Calculated properties

## one molecule of CO on freestanding holey graphene with one carbon hexagon removed and the 6 C atoms bordering the hole exchanged for O
HSE06-D3(BJ) on r2SCAN+rVV10 geometries results
remark: r2SCAN+rVV10 missed its lab check on the few such cases measured
energy of physisorption (negative if energetically favourable): -0.149 eV

## BH3 adsorbate on the (101) surface of α-cristobalite SiO2 bearing 2.4 Me3SiO– and 2.4 OH groups per nm², molecularly adsorbed at 0.61 per nm²
HSE06-D3//r2SCAN+rVV10 results
remark: not checked against measurements; distant slab atoms move, so it may depend on the cell's size; one of several forms of this termination; at best metastable, as a reacted form is lower in r2SCAN+rVV10
Ead referenced to 0.5 B2H6: 0.25 eV